Computed values

RPBE-D3(0) on r²SCAN+rVV10 geometries run on single Ar atom on free-standing single-layer 1H-WSe2 with a monovacancy in the upper Se plane (remark: r2SCAN+rVV10 missed its lab check on the few such cases measured; bonds of the sheet break open; new bonds form within the sheet; an electronic state is unsure; partly strain, at r2SCAN+rVV10's lattice constant) finished: energy barrier from the in-pore well to the highest point of the permeation path = 6.39 eV